With BLYP, we obtain for substitutional O on the N site (O_N) (site 1 of 2) in monoclinic Al5 As1 N4 (space group Cm) (substitution level 1/12) a density of states N(E) averaged over approximately EF ± 0.4 eV of 0.065 states/eV per atom.

With DFT-r2SCAN, we obtain for the (110) surface of Mg2YAg (space group F-43m) (7.4 Å film) a density of states N(E) averaged over approximately EF ± 0.2 eV of 0.783 states/eV per atom.

Calculations on substitutional F on the O site (F_O) in hexagonal O1 Zr3 (space group P6₃22) (substitution level 1/6) with vdW-DF2 yield a density of states N(E) averaged over approximately EF ± 0.4 eV of 0.746 states/eV per atom.

With DFT-PBEsol, we obtain for a (100) slab of tetragonal Al1 As2 In2 P1 (space group I4̄m2) (slab thickness = 6.2 Å) a valence band maximum below the vacuum level of 5.11 eV.

Calculations on substitutional As on the S site (As_S) (site 3 of 3) in rhombohedral S7 Se1 Sn3 Ti1 (space group R3m) (substitution level 1/14) with optB86b-vdW (remark: doubtful: it includes the strain energy of another functional's geometry) yield a ΔE_sub of 1.58 eV.

Calculations on a (101̄0) slab of hexagonal Ni1 Pt1 Y1 (space group P6̄2m) (slab thickness = 5.9 Å) with DFT-HSE06 yield a workfunction of 3.44 eV.

Calculations on substitutional La on the Ca site (La_Ca) in rhombohedral As2 Ca1 Ta1 (space group R3̄m) (substitution level 1/7) with SOGGA11 yield a density of states N(E) averaged over approximately EF ± 0.4 eV of 0.445 states/eV per atom.

Calculations on Ge substituting for Sb (site 1 of 8) in In3Ga4AlSb8 (space group Pm) (1 in 16) with HLE17 yield a computed HOMO-LUMO gap of 0.000 eV.

With r²SCAN+SOC, we obtain for the (101) surface of Sc3Au2Cu (space group P4/mmm) (9.4 Å film) a density of states N(E) averaged over approximately EF ± 0.2 eV of 0.762 states/eV per atom.

With DFT-PBEsol, we obtain for the (100) surface of Ag2Al (space group P4/nmm) (10.0 Å film) a workfunction of 4.29 eV.

With DFT-PBEsol, we obtain for Nb substituting for Cu in Cu3AsS4 (space group P-43m) (1 in 12) (remark: doubtful: the average over energy may be far from the value at the Fermi level itself, and can even change the other way) a density of states N(E) averaged over approximately EF ± 0.4 eV of 0.322 states/eV per atom.

Calculations on a thin film exposing the (100) face of Co2 Fe1 Pt1 (approx. thickness 7 Å, Mn instead of the outermost Fe) with DFT-r2SCAN yield a workfunction of 4.57 eV.

Calculations on the (110) surface of PaO2 (space group Fm-3m) (7.6 Å film) with r²SCAN+SOC yield a workfunction of 2.22 eV.

Calculations on a neutral Sb vacancy (site 2 of 2) in La8Sb5Te (space group I-4) (28-atom cell, from the pure elements) with DFT (LDA) (remark: doubtful: it includes the strain energy of another functional's geometry) yield a ΔEf of 4.09 eV.

With SevenNet-0 (machine-learned potential), we obtain for monoclinic Cd1 Ni1 Pd10 (space group C2/m) a compression modulus of 158 GPa.

With DFT-PBEsol, we obtain for YVGe (space group P4/nmm) a unit cell dimension a of 3.859 Å.

Calculations on neutral S on the Pt site (S_Pt) (next to 5 Se and 1 Te) in monoclinic Pt4 S1 Se4 Te3 (space group Cm) (calculated in a cell of 24 atoms) with rev-vdW-DF2 yield a density of states N(E) averaged over approximately EF ± 0.4 eV of 0.281 states/eV per atom.

With DFT-r2SCAN, we obtain for tetragonal Eu1 Fe2 Si2 (space group I4/mmm) (remark: doubtful: it relaxed to a cell whose proportions differ from the given one's by over 8%) a net magnetization of 2.24 Bohr magnetons per atom.

Calculations on tetragonal Ag8 In1 (space group I4/mmm) with DFT-HSE06 (remark: doubtful: it includes the strain energy of another functional's geometry) yield a heat of formation of -0.03 eV/atom.

Calculations on Na substituting for Sr (site 3 of 3) in SrSiO3 (space group P-1) (1 in 6) with optPBE-vdW yield a net magnetic moment of the simulation cell (spin only) of 0.999 μB and a maximum atom-resolved spin moment of 0.161 μB.

With B1WC, we obtain for Sr7CaNi2S12 (space group R32) a computed energy band gap of 1.26 eV.

Calculations on monoclinic S6 Ta1 Zr2 (space group C2/m) with TM (remark: doubtful: it includes the strain energy of another functional's geometry) yield a heat of formation of -1.45 eV/atom.

Calculations on substitutional Bi on the Y site (Bi_Y) (12-fold site) in tetragonal Si3 Y1 (space group I4/mmm) (substitution level 1/8) with optB88-vdW (remark: doubtful: it includes the strain energy of another functional's geometry) yield a ΔE_sub of 4.39 eV.

With PBEsol+DMFT, we obtain for FeGe2 (space group I4/mcm) a largest screened d-shell local moment in the paramagnetic phase of 0.912 μB and a largest equal-time local magnetic moment of any d shell of 1.890 μB.